DFT results

## AuPdLa₂Mg₄ (Amm2), nickel on the gold site (Ni_Au), on 1 of 4 sublattice sites
r2SCAN results
lattice constant a: 8.290 Å
lattice constant b: 4.419 Å
lattice constant c: 10.47 Å
mean distance from the doped site to its 9 nearest neighbours: 2.860 Å
change in volume per atom: -1.248 %

## Ga₅PAs₃Sb (R3m)
r2SCAN results
lattice constant a: 4.044 Å
lattice constant c: 49.59 Å
density: 5.152 g/cm³
mean distance to the nearest neighbour: 2.443 Å
shortest distance between two atoms: 2.367 Å

## Co₉WNbTi (Amm2)
r2SCAN results
lattice constant a: 3.568 Å
lattice constant b: 5.041 Å
lattice constant c: 15.13 Å

## Ti₃B₄ (C2/m), silver on the titanium site (Ag_Ti) (7-fold site), on 1 of 15 sublattice sites
r2SCAN results
lattice constant a: 4.457 Å
lattice constant b: 13.75 Å
lattice constant c: 3.036 Å
mean distance from the doped site to its 7 nearest neighbours: 2.442 Å
change in volume per atom: 0.420 %

## gamma-silicon nitride (Fd3̄m), palladium on the silicon site (Pd_Si) (6-fold site), Pd doping level: 4.17%
HSE06 results
lattice constant a: 7.743 Å
mean distance from the doped site to its 6 nearest neighbours: 1.996 Å
change in volume per atom: 1.260 %

## Ta₃S₄ (P6₃/m)
r2SCAN results
lattice constant a: 9.655 Å
lattice constant c: 3.335 Å

## Fe5Si3 (P63/mcm), W substituting for Fe (15-fold site), 1 in 20
PBEsol results
lattice constant a: 6.633 Å
lattice constant c: 4.627 Å
mean distance from the doped site to its 15 nearest neighbours: 2.707 Å
change in volume per atom: 1.115 %

## SnCdNa₂Cl₆ (R3)
HSE06 results
lattice constant a: 7.005 Å
lattice constant c: 18.88 Å

## Cu₄Co₇Ru₃ (P3m1)
PBEsol results
lattice constant a: 2.557 Å
lattice constant c: 28.41 Å

## Zn₂Pd₃O₈ (C2/m)
HSE06 results
lattice constant a: 9.789 Å
lattice constant b: 5.903 Å
lattice constant c: 5.152 Å
density: 6.586 g/cm³
mean distance to the nearest neighbour: 1.969 Å
β of the conventional cell: 101.8 °

## GdIr2 (Fd-3m), Hf substituting for Gd, 1 in 8
PBEsol results
lattice constant a: 7.491 Å
mean distance from the doped site to its 16 nearest neighbours: 3.103 Å
change in volume per atom: -0.893 %

## Au₂SrP (I4̄m2)
PBEsol results
lattice constant a: 4.349 Å
lattice constant c: 9.464 Å
density: 9.509 g/cm³
mean distance to the nearest neighbour: 2.590 Å
shortest distance between two atoms: 2.382 Å